{"formula": "bilayer of WSSe (S-W-Se from the bottom) on WSSe (Se-W-S from the bottom) with its upper layer shifted 5/12 of the cell's long diagonal from AbA AbA stacking", "case": "under a vertical pressure of 8 GPa, sites lettered from the bottom, anions in capitals, AbA BcB is at 1/3", "xc": "r²SCAN+rVV10", "remark": "not checked against measurements", "generalized stacking fault energy (enthalpy) relative to AbA BcB [meV per unit cell]": 31.68, "interlayer distance between facing atomic planes [Å]": 2.636, "potential step ΔV (upper minus lower vacuum) [mV]": -106.2}